First-principles data

Crystal & Case & Method & Remark & Log10 of the rate of crossing the barrier in s⁻¹ (from the gas at 1 Torr, per free site, 400 °C) & Log10 of the rate of crossing the barrier in s⁻¹ (from the gas at 1 Torr, per free site, 600 °C) & Log10 of the rate of crossing the barrier in s⁻¹ (from the gas at 1 Torr, per free site, 800 °C) & Log10 of the rate of crossing the barrier in s⁻¹ (from the gas at 1 Torr, per free site, 1000 °C) \\
\hline
H-covered Si(001)-2×1 & reaction GeCl4(g) + H* → GeCl3* + HCl(g) (exchange with a surface group; the two bonds swap partners) at a surface Si atom, 2.36 nm² cell & transition-state theory on RPBE//r2SCAN+rVV10 & not checked against measurements & -15.2 & -11.0 & -8.3 & -6.5 \\